Within RPBE//rev-vdW-DF2, the reaction HCOOH* → HCO* + OH* on Ir(111) precovered with 2.5 Me-amd per nm² (1.61 nm² cell, Me-amd: N,N'-dimethylacetamidinate) is found to have an E_TS − E_IS, with the adsorbed reactant as initial state of 1.08 eV and an activation barrier for the back reaction starting from separately adsorbed products of 0.51 eV.
Within rev-vdW-DF2, CH₃NC(CH₃)NCH₂(ads) → CH₃CNCH₃(ads) + CH₂N(ads) on Ni₂Al₃(10-11) with Al termination (remark: this method missed its lab check; a much lower path may exist) is found to have an E_TS − E_IS, with the adsorbed reactant as initial state of 1.34 eV and a transition-state energy relative to the gas-phase reactant of -2.73 eV.
Within rev-vdW-DF2, F transfer from adsorbed SiF₂CH₃ to the Ni/Si-terminated NiSi(010) surface (unit cell with b < a < c) to give SiFCH₃* and F* (remark: this method missed its lab check) is found to have an E_TS − E_IS, with the adsorbed reactant as initial state of 0.41 eV.
the breakup of adsorbed BOC(CF₃)(CHC(CF₃)(O)) into surface-bound hfac and one B adatom on the rhodium (100) surface (hfac: hexafluoroacetylacetonate) was studied in r2SCAN+rVV10//rev-vdW-DF2 (remark: the same calculation in rev-vdW-DF2 missed its lab check), where its E_TS − E_IS, with the adsorbed reactant as initial state equals 1.07 eV.
Within optB88-vdW//rev-vdW-DF2, HCOOH* → CHOH* + O* on Mo(110) precovered with 2.7 CH₂CHCH₂/nm² (in-plane cell area 1.12 nm²) (remark: the same calculation in rev-vdW-DF2 missed its lab check on clean surfaces' barriers) is found to have an E_TS − E_IS, with the adsorbed reactant as initial state of 0.42 eV and a difference in gas-referenced transition-state energy between the covered and clean surfaces (covered − clean) of 0.19 eV.
the reaction CH3OH* → CH3* + OH* on Ru(0001) precovered with 2.0 CH2CHCHCH2 per nm² (1.02 nm² cell) was studied in RPBE//rev-vdW-DF2 (remark: a structure isn't fully relaxed; a lower path, on which other bonds change too, may exist; the reactant is unbound in this method, so this means little), where its E_TS − E_IS, with the adsorbed reactant as initial state equals 1.22 eV.
the reaction CH3CH* → CH3C* + H* on Si/Ti-terminated C54-TiSi2(131) (axes a < b < c) was studied in optB88-vdW//rev-vdW-DF2 (remark: the same calculation in rev-vdW-DF2 missed its lab check), where its E_TS − E_IS, with the adsorbed reactant as initial state equals 0.83 eV.
Within r2SCAN+rVV10//rev-vdW-DF2, loss of one H atom from adsorbed CH₂CCHCC to the surface, forming CHCCHCC* and H*, on Al-terminated NiAl(100) (remark: the same calculation in rev-vdW-DF2 missed its lab check) is found to have an E_TS − E_IS, with the adsorbed reactant as initial state of 1.00 eV.